Relaxed structures from a DFT study of an O vacancy holding one H in amorphous In-Al-Zn oxide (In:Al:Zn = 3:1:2)

They can include metastable forms and reference structures, such as a clean host or a free molecule. Learned potentials proposed many of the starting structures, and made any amorphous part.

A periodic cell (Al11HIn33O87Zn22, charge +1), relaxed in r2SCAN:
154
Lattice="12.5722 0 0 0 12.5722 0 0 0 12.5722" pbc="T T T"
In 10.332 0.552 0.005
Zn 0.893 2.083 0.046
In 7.954 8.603 0
Zn 11.669 7.295 0.114
O 5.884 6.047 0.226
In 6.232 3.932 0.324
In 4.919 10.723 0.322
O 8.368 12.389 0.461
O 11.562 2.147 0.624
O 8.426 3.957 0.58
Al 4.339 6.724 0.587
O 4.739 0.24 0.821
O 11.06 5.558 0.798
Zn 8.975 5.868 1.025
O 1.108 11.705 1.044
O 2.99 5.667 1.102
O 6.622 9.865 1.114
O 2.37 1.969 1.284
O 11.219 8.74 1.317
In 6.777 0.865 1.358
Zn 3.236 3.712 1.697
Zn 9.061 10.958 1.667
O 4.398 8.008 1.774
O 10.879 11.95 1.76
O 8.293 7.707 1.92
In 12.352 10.379 1.877
O 1.493 8.445 1.97
In 2.776 12.546 1.957
O 6.314 2.774 2.103
O 3.903 10.755 2.381
Zn 1.859 6.516 2.491
In 6.315 8.386 2.59
In 8.64 3.25 2.653
O 8.98 1.212 2.764
In 11.463 5.072 2.839
O 0.978 4.844 2.871
O 9.279 5.282 2.945
Zn 3.15 9.06 2.874
In 11.191 1.102 2.988
In 10.032 8.302 3.062
O 6.495 0.039 3.335
O 8.909 10.2 3.416
O 10.88 3.113 3.495
O 3.844 3.965 3.54
O 6.089 6.567 3.616
O 11.626 7.001 3.617
Zn 5.59 2.96 3.938
O 11.813 9.827 3.931
O 0.264 12.336 3.884
O 3.085 0.32 3.988
In 4.112 6.11 4.078
In 4.926 11.494 4.069
O 7.434 3.72 4.303
O 5.92 9.586 4.28
In 7.809 5.8 4.449
In 8.29 12.481 4.394
In 0.456 8.162 4.505
Al 1.516 0.701 4.725
O 0.782 2.302 4.667
In 1.859 4.085 4.654
O 2.31 9.1 4.673
O 8.966 7.558 4.862
Al 11.745 11.338 4.879
O 10.45 12.569 4.872
In 7.839 9.302 5.126
Zn 11.707 3.263 5.338
H 2.855 8.867 5.457
O 5.272 2.435 5.816
O 0.142 4.908 5.793
Zn 8.209 3.241 6.023
O 4.786 5.439 5.987
O 8.053 11.121 6.039
O 7.923 1.287 6.084
O 4.988 11.641 6.178
O 1.576 0.294 6.426
Zn 9.943 1.055 6.454
O 10.206 2.975 6.492
O 2.794 3.59 6.457
O 12.328 7.759 6.492
O 12.035 10.703 6.523
Al 4.526 3.811 6.642
O 7.819 5.169 6.558
O 6.981 8.05 6.692
O 4.136 8.589 6.932
In 5.909 0.86 7.043
Al 12.208 6.04 7.027
Zn 5.649 9.92 6.995
Zn 3.177 11.813 6.953
Zn 2.273 1.921 7.216
In 5.362 6.93 7.244
In 8.794 7.019 7.231
Al 11.443 9.12 7.203
O 9.727 8.984 7.324
O 10.533 5.828 7.548
O 2.139 10.315 7.606
In 8.732 10.824 7.997
Al 0.576 10.954 7.965
O 10.076 0.138 8.113
O 3.763 0.641 8.145
O 5.297 3.867 8.225
Al 3.214 9.165 8.341
In 10.363 3.928 8.449
Zn 7.141 4.543 8.44
O 6.831 10.189 8.47
O 0.371 5.863 8.66
O 12.231 9.514 8.74
O 6.885 0.513 8.814
O 12.011 2.727 8.928
O 8.459 3.138 8.852
Zn 8.626 1.175 8.978
O 2.389 2.674 9.064
O 8.1 6.264 9.117
O 2.37 7.88 9.22
O 0.697 12.21 9.158
O 5.025 6.631 9.286
O 4.326 9.894 9.399
In 0.991 4.063 9.543
In 11.53 0.761 9.563
Al 3.019 1.158 9.68
In 0.349 7.712 9.838
O 9.314 10.833 9.95
Al 5.944 9.965 9.951
Al 3.473 6.822 10.082
In 4.502 3.777 10.163
O 2.86 5.168 10.301
Zn 9.686 6.365 10.384
O 4.495 1.68 10.492
Zn 6.154 0.704 10.592
O 10.214 4.468 10.619
O 9.723 1.452 10.716
O 6.556 4.381 10.69
In 6.658 6.542 10.731
O 10.988 7.771 10.73
In 10.914 9.947 10.938
O 6.58 8.636 10.953
In 8.48 3.207 11.085
O 6.174 11.329 11.133
O 2.112 0.856 11.226
O 11.643 12.049 11.313
O 0.441 9.609 11.387
Zn 8.135 11.312 11.392
In 1.242 11.557 11.44
O 0.683 3.824 11.645
O 3.677 7.46 11.705
O 0.879 6.953 11.826
O 8.496 6.71 11.89
O 6.926 1.928 11.954
Zn 1.882 5.277 12.123
O 3.053 10.426 12.084
Zn 11.345 4.006 12.207
Zn 3.822 1.639 12.369
O 4.207 3.572 12.433
O 9.381 10.065 12.445
In 2.05 8.656 12.462

A periodic cell (Al11HIn33O87Zn22, charge +1), relaxed in HSE06:
154
Lattice="12.5722 0 0 0 12.5722 0 0 0 12.5722" pbc="T T T"
In 10.338 0.572 0.007
Zn 0.885 2.113 0.046
In 7.942 8.602 0
Zn 11.677 7.309 0.119
O 5.875 6.033 0.212
In 6.245 3.925 0.324
In 4.91 10.721 0.308
O 8.379 12.407 0.478
O 11.55 2.174 0.566
O 8.425 3.942 0.577
Al 4.334 6.704 0.587
O 4.737 0.228 0.81
O 11.063 5.569 0.797
Zn 8.974 5.856 1.011
O 2.99 5.636 1.082
O 6.578 9.821 1.092
O 1.118 11.676 1.056
In 6.764 0.859 1.347
O 2.372 1.953 1.263
O 11.223 8.761 1.326
Zn 3.264 3.693 1.696
Zn 9.081 10.973 1.676
O 4.397 7.96 1.799
O 10.888 11.983 1.763
O 8.282 7.695 1.907
O 1.507 8.418 1.942
In 12.335 10.398 1.887
In 2.777 12.536 1.949
O 6.339 2.761 2.1
O 3.903 10.75 2.384
Zn 1.885 6.502 2.473
In 8.634 3.245 2.645
In 6.307 8.364 2.584
O 8.983 1.221 2.82
In 11.459 5.078 2.829
O 0.96 4.871 2.907
O 9.281 5.263 2.939
Zn 3.14 9.053 2.859
In 11.154 1.089 3.042
In 10.009 8.287 3.04
O 6.511 0.005 3.316
O 8.927 10.155 3.399
O 10.908 3.111 3.486
O 3.859 3.963 3.538
O 6.108 6.564 3.633
O 11.604 7.014 3.603
Zn 5.598 2.98 3.944
O 11.86 9.857 3.933
O 0.24 12.384 3.904
O 3.077 0.313 3.961
In 4.135 6.105 4.088
In 4.94 11.479 4.054
O 7.448 3.721 4.297
O 5.942 9.583 4.258
In 7.824 5.793 4.447
In 8.268 12.493 4.428
In 0.42 8.159 4.509
Al 1.526 0.727 4.712
O 0.821 2.333 4.69
In 1.869 4.118 4.663
O 2.289 9.033 4.662
O 8.958 7.551 4.856
Al 11.761 11.346 4.899
O 10.438 12.545 4.893
In 7.841 9.29 5.114
Zn 11.721 3.276 5.335
H 2.829 8.822 5.449
O 5.287 2.463 5.839
O 0.146 4.913 5.815
Zn 8.228 3.231 6.011
O 4.81 5.47 6.007
O 8.082 11.092 6.034
O 7.911 1.277 6.092
O 4.986 11.66 6.158
O 1.598 0.313 6.402
O 2.817 3.625 6.449
Zn 9.938 1.042 6.467
O 10.221 2.957 6.493
O 7.854 5.165 6.545
O 12.32 7.744 6.486
O 12.037 10.688 6.536
Al 4.54 3.844 6.654
O 6.991 8.056 6.702
O 4.139 8.613 6.942
Al 12.206 6.034 7.045
Zn 5.647 9.953 7.009
Zn 3.167 11.825 6.951
In 5.877 0.878 7.051
Zn 2.279 1.947 7.187
In 8.794 7.009 7.227
Al 11.448 9.101 7.206
In 5.36 6.967 7.254
O 9.739 8.96 7.338
O 10.536 5.821 7.573
O 2.146 10.327 7.633
In 8.751 10.788 7.999
Al 0.568 10.921 7.988
O 10.045 0.124 8.124
O 3.764 0.654 8.14
O 5.298 3.895 8.24
In 10.354 3.918 8.448
Zn 7.152 4.55 8.433
Al 3.221 9.172 8.357
O 6.84 10.222 8.472
O 0.375 5.861 8.673
O 12.248 9.473 8.733
O 6.844 0.557 8.811
O 8.461 3.139 8.849
Zn 8.598 1.172 8.969
O 2.337 2.66 9.036
O 11.975 2.722 8.965
O 8.093 6.274 9.109
O 2.377 7.886 9.232
O 0.64 12.191 9.154
O 5.033 6.651 9.29
O 4.348 9.893 9.4
In 0.975 4.053 9.539
In 11.498 0.746 9.565
Al 3.008 1.178 9.662
In 0.35 7.706 9.841
Al 5.963 9.97 9.951
O 9.324 10.806 9.953
Al 3.482 6.825 10.085
In 4.531 3.796 10.179
O 2.887 5.163 10.291
Zn 9.68 6.373 10.383
O 4.473 1.712 10.477
Zn 6.121 0.709 10.589
O 10.188 4.468 10.616
O 9.692 1.435 10.716
O 6.568 4.386 10.698
In 6.663 6.545 10.727
O 10.994 7.779 10.737
O 6.603 8.637 10.936
In 10.906 9.943 10.969
In 8.474 3.198 11.078
O 6.183 11.331 11.136
O 2.113 0.834 11.199
O 11.629 12.054 11.326
O 0.432 9.627 11.392
Zn 8.146 11.319 11.401
In 1.226 11.562 11.45
O 0.687 3.846 11.628
O 3.667 7.455 11.715
O 0.883 6.972 11.812
O 6.92 1.925 11.949
O 8.486 6.72 11.886
Zn 1.89 5.299 12.092
O 3.049 10.424 12.084
Zn 11.339 4.019 12.187
Zn 3.812 1.63 12.354
O 4.238 3.554 12.444
In 2.046 8.664 12.453
O 9.364 10.06 12.457

A periodic cell (Al11HIn33O87Zn22, charge +1), relaxed in r2SCAN:
154
Lattice="12.5722 0 0 0 12.5722 0 0 0 12.5722" pbc="T T T"
In 7.845 8.599 0.049
In 10.405 0.655 0.173
In 6.251 3.96 0.225
O 5.947 6.09 0.239
In 4.831 10.785 0.204
O 8.411 12.371 0.523
Al 4.354 6.616 0.572
O 4.815 0.301 0.727
O 8.402 4.078 0.675
O 11.134 5.887 0.944
Zn 0.704 2.838 0.975
Zn 9.052 6.016 1.071
O 6.41 9.748 1.077
O 1.204 11.933 1.07
O 2.517 2.134 1.249
O 11.537 2.1 1.234
O 3.285 5.373 1.229
Zn 12.041 7.568 1.322
In 6.822 0.956 1.377
O 1.413 7.719 1.387
Zn 9.246 10.907 1.683
O 4.27 7.967 1.786
O 11.253 9.251 1.798
In 2.926 0.148 1.906
Zn 3.788 3.476 1.918
Zn 2.648 9.447 1.935
O 5.755 2.829 1.986
O 8.286 7.856 2.032
O 10.852 12.061 1.954
In 12.536 10.817 2.255
O 3.979 10.854 2.324
Zn 1.862 6.099 2.365
O 0.848 4.452 2.639
H 3.837 7.568 2.571
O 8.764 1.316 2.715
In 8.738 3.373 2.682
In 6.303 8.509 2.733
In 11.414 5.068 2.97
O 9.252 5.418 2.987
In 11.155 1.227 3.149
In 9.96 8.475 3.286
O 11.701 7.088 3.41
O 1.423 9.695 3.412
O 6.293 0.374 3.461
O 8.755 10.449 3.507
O 5.918 6.651 3.642
O 10.669 3.217 3.707
O 3.727 3.929 3.806
O 2.967 0.332 3.965
Zn 5.728 2.559 3.975
O 0.113 12.1 4.047
In 4.874 11.513 4.069
O 7.351 3.746 4.196
In 3.964 6.049 4.232
In 7.672 5.866 4.414
In 0.435 8.287 4.45
O 6.005 9.699 4.406
In 8.191 12.552 4.374
O 0.537 2.098 4.563
In 1.762 3.82 4.589
Al 1.411 0.54 4.754
O 11.259 9.633 4.841
O 10.331 0.18 4.941
O 8.882 7.591 4.883
Al 11.472 11.397 5.136
In 7.948 9.44 5.326
Zn 11.602 3.198 5.459
O 0.06 4.879 5.487
O 5.184 2.306 5.792
Zn 8.194 3.339 5.957
O 7.85 1.416 6.059
O 4.699 5.426 6.066
O 8.011 11.316 6.141
O 4.971 11.623 6.147
O 12.378 7.713 6.36
O 1.613 0.283 6.452
O 2.707 3.508 6.488
O 7.778 5.215 6.496
Zn 9.766 1.111 6.598
O 10.137 3.026 6.62
Al 4.475 3.729 6.554
O 6.966 8.054 6.685
Al 12.208 5.982 6.807
O 11.937 11.029 6.766
Al 11.379 9.232 6.858
Zn 5.622 9.883 6.881
Zn 3.183 11.762 6.934
In 5.944 0.817 7.092
O 4.185 8.575 7.126
In 8.809 7.077 7.211
O 9.634 9.111 7.185
Zn 2.279 1.844 7.313
In 5.396 6.906 7.281
O 10.536 5.865 7.377
O 2.158 10.33 7.697
O 3.937 0.57 8.071
O 5.428 3.749 8.07
Al 0.548 10.876 8.089
In 8.626 10.97 8.12
O 10.022 0.238 8.249
Zn 7.232 4.539 8.411
O 0.364 5.612 8.399
O 6.71 10.208 8.444
In 10.477 4.063 8.505
Al 3.21 9.168 8.473
O 12.258 9.338 8.468
O 7.059 0.452 8.837
O 12.01 2.715 8.976
O 8.595 3.268 9.029
O 8.056 6.308 9.059
Zn 8.682 1.336 9.183
O 2.307 2.335 9.199
O 5.005 6.487 9.281
O 2.327 7.833 9.27
O 0.626 12.102 9.315
In 0.131 7.518 9.445
In 1.044 3.92 9.592
In 11.54 0.755 9.66
Al 3.28 0.94 9.656
O 4.206 9.87 9.686
In 4.685 3.72 9.985
O 2.896 4.937 10.048
Al 3.394 6.624 9.965
Al 5.9 9.968 9.96
O 9.298 10.877 10.028
O 10.823 7.923 10.271
O 4.716 1.675 10.369
Zn 9.592 6.539 10.355
O 10.402 4.745 10.617
Zn 6.34 0.721 10.656
O 6.661 4.414 10.668
In 6.639 6.555 10.71
O 9.845 1.6 10.902
O 6.569 8.628 10.917
In 10.875 9.891 10.972
O 6.198 11.326 11.146
O 2.749 0.22 11.164
In 8.738 3.406 11.226
O 0.714 6.588 11.247
O 0.372 9.628 11.331
Zn 8.169 11.308 11.497
In 1.181 11.543 11.526
O 11.609 12.081 11.457
O 3.598 7.101 11.651
O 0.791 3.855 11.809
Zn 11.917 5.268 11.845
O 8.47 6.738 11.926
In 1.827 8.261 11.935
O 7.066 2.006 12.019
O 4.225 3.601 12.117
Zn 2.517 4.686 12.088
Zn 3.807 1.638 12.209
O 9.372 9.961 12.508
O 2.915 9.96 12.559

A periodic cell (Al11HIn33O87Zn22, charge +1), relaxed in HSE06:
154
Lattice="12.5722 0 0 0 12.5722 0 0 0 12.5722" pbc="T T T"
In 7.866 8.584 0.05
In 10.365 0.629 0.156
In 6.243 3.941 0.242
O 5.938 6.066 0.236
In 4.846 10.758 0.229
O 8.396 12.372 0.528
Al 4.351 6.602 0.561
O 4.787 0.273 0.718
Zn 0.689 2.596 0.725
O 8.397 4.057 0.677
O 11.157 5.886 0.948
Zn 9.069 5.997 1.065
O 6.418 9.708 1.067
O 1.208 11.91 1.065
O 11.525 2.048 1.187
O 2.488 2.091 1.216
O 3.246 5.392 1.205
Zn 12.049 7.577 1.339
In 6.793 0.942 1.394
O 1.42 7.755 1.385
Zn 9.23 10.91 1.688
O 4.294 7.948 1.775
O 11.256 9.258 1.817
In 2.929 0.115 1.904
Zn 3.716 3.496 1.863
Zn 2.642 9.438 1.945
O 10.846 12.052 1.942
O 5.723 2.811 1.987
O 8.302 7.84 2.027
O 3.977 10.832 2.332
In 12.528 10.825 2.262
Zn 1.903 6.169 2.408
H 3.861 7.562 2.559
O 8.791 1.324 2.739
In 8.749 3.369 2.68
In 6.318 8.47 2.709
O 0.885 4.588 2.793
In 11.436 5.078 2.96
O 9.276 5.4 2.987
In 11.107 1.213 3.123
In 9.956 8.485 3.292
O 6.369 0.19 3.378
O 11.68 7.102 3.419
O 1.396 9.691 3.419
O 8.766 10.402 3.505
O 10.705 3.212 3.663
O 5.957 6.636 3.654
O 3.755 3.95 3.775
O 2.966 0.321 3.943
Zn 5.599 2.835 3.976
O 0.101 12.114 4.041
In 4.902 11.465 4.057
O 7.362 3.773 4.175
In 4 6.073 4.246
In 7.715 5.868 4.414
O 5.995 9.646 4.374
In 8.196 12.523 4.38
In 0.403 8.299 4.454
O 0.576 2.121 4.575
In 1.769 3.855 4.615
Al 1.413 0.554 4.728
O 10.33 0.162 4.938
O 8.882 7.597 4.892
O 11.265 9.635 4.864
Al 11.483 11.397 5.149
In 7.9 9.413 5.298
Zn 11.604 3.196 5.439
O 0.063 4.857 5.569
O 5.218 2.394 5.813
Zn 8.183 3.313 5.934
O 7.833 1.381 6.04
O 4.702 5.471 6.092
O 8.064 11.257 6.142
O 4.99 11.642 6.132
O 1.623 0.285 6.419
O 12.387 7.7 6.355
O 2.728 3.541 6.481
O 7.808 5.207 6.485
Zn 9.75 1.093 6.589
O 10.128 3.006 6.601
Al 4.481 3.783 6.605
O 6.986 8.069 6.724
Al 12.21 5.981 6.843
O 11.941 11.017 6.779
Al 11.403 9.213 6.864
Zn 3.182 11.776 6.915
Zn 5.636 9.946 6.963
In 5.923 0.858 7.079
O 4.2 8.623 7.135
In 8.816 7.064 7.213
O 9.679 9.063 7.236
Zn 2.291 1.855 7.264
In 5.391 6.958 7.296
O 10.542 5.858 7.424
O 2.174 10.356 7.73
O 3.918 0.6 8.052
O 5.416 3.806 8.113
Al 0.55 10.864 8.1
In 8.707 10.879 8.104
O 9.988 0.225 8.249
Zn 7.239 4.552 8.41
O 0.383 5.638 8.429
In 10.452 4.037 8.497
Al 3.223 9.187 8.49
O 12.292 9.312 8.463
O 6.763 10.246 8.485
O 6.967 0.555 8.846
O 11.977 2.715 8.994
O 8.584 3.267 9.032
O 2.254 2.337 9.148
O 8.053 6.315 9.061
Zn 8.641 1.319 9.172
O 5.017 6.519 9.286
O 2.345 7.849 9.279
O 0.576 12.096 9.312
In 0.152 7.52 9.474
In 11.503 0.749 9.647
Al 3.237 0.969 9.629
In 1.036 3.921 9.557
O 4.247 9.877 9.679
In 4.697 3.737 10.024
O 2.908 4.941 10.037
Al 3.403 6.63 9.963
Al 5.931 9.971 9.982
O 9.326 10.862 10.029
Zn 9.597 6.54 10.349
O 10.858 7.912 10.319
O 4.657 1.699 10.368
O 10.385 4.735 10.618
Zn 6.278 0.727 10.668
O 6.663 4.413 10.693
In 6.646 6.552 10.718
O 9.804 1.586 10.899
O 6.6 8.622 10.92
In 10.88 9.88 10.993
O 2.682 0.254 11.127
In 8.724 3.399 11.223
O 6.203 11.324 11.17
O 0.75 6.585 11.269
O 0.38 9.638 11.337
Zn 8.173 11.298 11.493
In 1.156 11.556 11.516
O 11.6 12.096 11.453
O 3.602 7.104 11.647
O 0.784 3.834 11.753
Zn 11.912 5.265 11.836
O 8.47 6.731 11.926
In 1.844 8.276 11.942
O 7.027 1.997 12.045
O 4.208 3.608 12.142
Zn 2.481 4.739 12.058
Zn 3.789 1.624 12.201
O 9.371 9.957 12.508
O 2.941 9.955 12.559

A periodic cell (Al11HIn33O87Zn22, charge +1), relaxed in r2SCAN:
154
Lattice="12.5722 0 0 0 12.5722 0 0 0 12.5722" pbc="T T T"
In 7.824 8.589 0.12
In 10.424 0.624 0.17
In 6.222 3.953 0.206
In 4.839 10.772 0.247
O 5.917 6.071 0.259
O 8.435 12.355 0.479
Al 4.319 6.627 0.631
O 4.824 0.291 0.74
O 8.381 4.086 0.662
Zn 0.71 2.819 0.934
O 11.097 5.879 0.908
Zn 9.015 6.029 1.072
O 6.423 9.779 1.115
O 1.19 11.867 1.11
O 11.543 2.083 1.2
O 3.26 5.3 1.17
O 2.525 2.097 1.259
O 1.289 7.639 1.272
Zn 11.913 7.605 1.318
In 6.836 0.932 1.359
Zn 9.292 10.862 1.658
O 11.13 9.277 1.788
In 2.905 0.099 1.923
Zn 1.621 5.911 1.938
O 4.186 7.813 1.92
O 5.728 2.836 2.007
Zn 3.783 3.452 1.96
Zn 2.792 9.239 2.002
O 10.885 12.037 1.968
O 8.248 7.823 2.099
In 12.564 10.701 2.331
O 3.959 10.835 2.329
O 0.747 4.345 2.55
O 8.652 1.309 2.662
In 8.726 3.352 2.664
In 6.117 8.427 2.656
In 11.364 5.069 2.95
O 9.233 5.405 2.984
In 11.259 1.207 3.122
O 11.742 7.076 3.384
In 10.008 8.486 3.411
O 1.421 9.517 3.361
O 6.256 0.37 3.498
O 8.676 10.49 3.468
O 10.645 3.179 3.651
O 3.522 4.174 3.739
O 5.862 6.671 3.781
O 2.96 0.291 3.999
Zn 5.863 2.423 3.973
In 3.827 6.253 4.09
In 4.852 11.489 4.098
O 0.118 12.039 4.062
O 7.369 3.765 4.214
In 0.957 7.742 4.317
O 5.867 9.645 4.321
In 8.204 12.513 4.337
In 7.664 5.889 4.359
O 0.482 2.04 4.532
In 1.665 3.8 4.561
Al 1.39 0.494 4.772
O 11.14 9.671 4.838
O 10.329 0.236 4.904
O 8.797 7.613 4.947
Al 11.41 11.397 5.121
In 7.759 9.459 5.209
Zn 11.493 3.181 5.424
O 12.545 4.84 5.417
O 5.124 2.358 5.732
O 7.778 1.431 6.008
Zn 8.101 3.396 5.992
O 4.45 5.495 5.989
H 3.672 8.488 6.061
O 8.113 11.262 6.127
O 12.433 7.64 6.185
O 5.047 11.563 6.22
O 2.618 3.461 6.441
O 1.59 0.252 6.469
Zn 9.685 1.153 6.546
Al 4.371 3.784 6.463
O 7.524 5.376 6.528
O 10.021 3.084 6.594
Al 12.15 5.973 6.734
Al 11.485 9.166 6.667
O 11.91 11.034 6.743
O 6.88 8.253 6.813
O 4.079 8.398 6.93
Zn 3.219 11.791 6.908
In 5.91 0.894 7.081
In 5.598 6.686 7.151
In 8.793 7.163 7.231
O 9.793 9.031 7.238
Zn 2.217 1.833 7.327
O 10.473 5.85 7.301
Zn 5.781 10.005 7.252
O 2.198 10.316 7.592
O 3.901 0.615 8.046
O 5.362 3.851 7.985
Al 0.571 10.862 8.007
In 8.975 10.869 8.036
O 10.043 0.286 8.177
O 0.321 5.607 8.327
Al 3.206 9.13 8.348
O 12.391 9.255 8.297
In 10.462 4.08 8.496
Zn 7.218 4.53 8.512
O 7.097 10.285 8.63
O 6.959 0.655 8.846
O 11.993 2.717 8.939
O 8.596 3.264 9.039
O 8.054 6.344 9.065
O 4.548 9.871 9.117
Zn 8.681 1.289 9.181
O 2.264 2.331 9.216
O 5.04 6.611 9.18
O 2.395 7.896 9.299
O 0.631 12.053 9.272
In 0.125 7.518 9.377
In 11.555 0.725 9.637
Al 3.238 0.929 9.649
In 1.021 3.949 9.556
In 4.662 3.669 9.92
Al 3.451 6.63 9.922
O 2.921 4.949 9.951
Al 6.062 9.984 9.974
O 9.497 11.034 10.018
O 10.822 7.949 10.22
O 4.675 1.649 10.36
Zn 9.587 6.568 10.369
O 6.61 4.432 10.608
O 10.393 4.759 10.605
Zn 6.318 0.735 10.672
In 6.602 6.573 10.716
O 9.85 1.577 10.883
O 6.489 8.63 11.008
In 10.901 9.881 11.007
O 0.719 6.556 11.135
O 2.756 0.165 11.151
In 8.761 3.381 11.233
O 6.199 11.338 11.158
O 0.385 9.606 11.299
Zn 8.22 11.327 11.421
O 11.681 12.115 11.468
O 3.607 7.041 11.637
In 1.188 11.515 11.57
O 0.807 3.866 11.781
Zn 11.921 5.284 11.817
O 8.441 6.752 11.921
In 1.83 8.225 11.889
O 7.054 2.024 12.021
Zn 2.572 4.649 11.989
O 4.231 3.562 12.058
Zn 3.803 1.609 12.217
O 9.336 9.943 12.447
O 2.96 9.902 12.505

A periodic cell (Al11HIn33O87Zn22, charge +1), relaxed in HSE06:
154
Lattice="12.5722 0 0 0 12.5722 0 0 0 12.5722" pbc="T T T"
In 7.835 8.595 0.118
In 10.415 0.662 0.18
In 6.216 3.949 0.213
O 5.91 6.061 0.258
In 4.853 10.764 0.252
O 8.448 12.367 0.473
Al 4.317 6.612 0.646
O 4.827 0.279 0.728
O 8.373 4.077 0.659
Zn 0.717 2.836 0.926
O 11.086 5.899 0.901
Zn 9.003 6.03 1.069
O 6.408 9.736 1.1
O 1.219 11.836 1.104
O 11.553 2.087 1.211
O 3.263 5.284 1.179
In 6.837 0.939 1.349
O 2.53 2.081 1.252
O 1.289 7.63 1.253
Zn 11.924 7.62 1.329
Zn 9.326 10.876 1.656
O 11.133 9.291 1.815
In 2.917 0.086 1.916
O 5.726 2.831 2.008
Zn 3.781 3.442 1.97
Zn 1.646 5.918 1.961
O 4.19 7.777 1.953
Zn 2.808 9.231 2
O 10.909 12.063 1.966
O 8.261 7.835 2.093
In 0.002 10.708 2.327
O 3.973 10.835 2.333
O 0.732 4.361 2.558
O 8.618 1.321 2.658
In 8.727 3.353 2.659
In 6.127 8.409 2.651
In 11.351 5.074 2.907
O 9.225 5.398 2.984
In 11.297 1.214 3.128
O 1.406 9.496 3.343
O 11.73 7.067 3.385
In 10.008 8.488 3.417
O 6.266 0.353 3.498
O 8.69 10.499 3.465
O 10.65 3.184 3.629
O 3.492 4.192 3.736
O 5.885 6.66 3.767
O 2.964 0.278 3.979
Zn 5.902 2.397 3.981
In 3.857 6.245 4.08
In 4.868 11.477 4.092
O 0.126 12.023 4.066
O 7.389 3.762 4.215
In 0.947 7.734 4.305
O 5.902 9.653 4.286
In 8.215 12.5 4.327
In 7.667 5.88 4.369
O 0.493 2.031 4.503
In 1.656 3.802 4.565
Al 1.401 0.487 4.755
O 10.344 0.23 4.891
O 8.781 7.623 4.945
O 11.134 9.66 4.851
Al 11.415 11.384 5.123
In 7.758 9.461 5.196
Zn 11.47 3.214 5.406
O 12.562 4.826 5.452
O 5.149 2.381 5.744
O 7.774 1.406 5.99
Zn 8.118 3.379 5.984
O 4.488 5.507 5.977
O 8.159 11.236 6.125
O 12.442 7.626 6.173
H 3.414 8.209 6.15
O 5.058 11.575 6.212
O 1.609 0.254 6.446
O 2.64 3.469 6.421
Zn 9.683 1.134 6.531
Al 4.386 3.804 6.463
O 7.543 5.394 6.521
O 10.021 3.068 6.597
Al 12.157 5.969 6.747
Al 11.492 9.146 6.663
O 11.91 11.014 6.747
O 6.845 8.283 6.816
O 3.95 8.282 6.943
Zn 3.223 11.788 6.914
In 5.901 0.909 7.074
In 5.56 6.73 7.172
In 8.784 7.157 7.22
Zn 2.24 1.839 7.301
O 10.481 5.846 7.317
O 9.811 8.999 7.257
Zn 5.836 10.063 7.273
O 2.21 10.335 7.652
O 3.896 0.626 8.044
O 5.355 3.882 7.995
Al 0.562 10.845 8.02
In 9.028 10.848 8.036
O 10.017 0.294 8.182
O 0.334 5.614 8.337
O 12.412 9.224 8.283
Al 3.213 9.12 8.358
In 10.45 4.08 8.5
Zn 7.213 4.562 8.505
O 7.154 10.331 8.656
O 6.919 0.716 8.845
O 11.964 2.732 8.974
O 8.587 3.289 9.03
O 4.624 9.834 9.031
O 8.04 6.374 9.057
Zn 8.655 1.313 9.165
O 2.209 2.313 9.192
O 5.035 6.606 9.203
O 0.566 12.039 9.273
In 0.124 7.505 9.377
O 2.406 7.931 9.367
In 11.519 0.736 9.638
Al 3.216 0.949 9.636
In 1.014 3.941 9.56
In 4.681 3.69 9.928
O 2.92 4.942 9.937
Al 3.444 6.625 9.94
Al 6.097 9.982 9.966
O 9.55 11.029 10.017
O 10.84 7.945 10.235
O 4.638 1.675 10.354
Zn 9.573 6.583 10.361
O 6.621 4.443 10.618
O 10.372 4.771 10.601
Zn 6.273 0.737 10.669
In 6.599 6.577 10.728
O 9.81 1.594 10.89
O 6.509 8.63 10.997
In 10.907 9.863 11.018
O 2.737 0.163 11.124
O 0.715 6.584 11.136
In 8.741 3.396 11.223
O 6.206 11.332 11.155
O 0.377 9.65 11.354
Zn 8.248 11.334 11.412
O 11.681 12.198 11.481
In 1.144 11.569 11.56
O 3.587 7.005 11.659
O 0.812 3.89 11.775
Zn 11.914 5.303 11.807
O 8.429 6.765 11.919
In 1.832 8.243 11.883
O 7.028 2.026 12.023
Zn 2.584 4.674 11.979
O 4.239 3.574 12.05
Zn 3.793 1.612 12.212
O 9.342 9.941 12.444
O 3.014 9.854 12.52
